Simulation summary

- amorphous HfO2 surface with an OH density of 6.7 nm⁻², reaction O-H* + GaMe3 → O-GaMe2* + CH4 (GaMe3 = trimethylgallium) at a full inhibitor layer of (dimethylamino)trimethylsilane (bound by SiMe3(NMe2) + H* → SiC3H9* + C2H7N; 2.5 per nm²), 1.19 nm² supercell: r²SCAN+rVV10 (remark: one patch of a glass that a learned potential made) reacting H-C distance at the transition state 1.38 Å, reacting Ga-O distance at the transition state 1.95 Å, reacting O-H distance at the transition state 1.26 Å, reacting Ga-C distance at the transition state 2.19 Å